First-principles data

[DFT (LDA)] titanium nickel silicide TiNiSi2 (Pmn2_1), (100) facet, 5.7 Å thick film: surface energy γ = 1.84 J/m²
[PET-MAD-S 1.6 (machine-learned potential)] ordered Sn0.25Ge0.75Te (Cm), (010) facet, 6.3 Å thick film: surface energy γ = 0.42 J/m²
[LDA (VWN)] D019 Mg0.75Cd0.25, (10-11) facet, 11.0 Å thick film (remark: doubtful: it includes the strain energy of another functional's geometry): surface energy γ = 0.89 J/m²
[DFT-PBE] ScBN2 (C2/m), (001) surface, 9.8 Å film: surface energy γ = 0.46 J/m²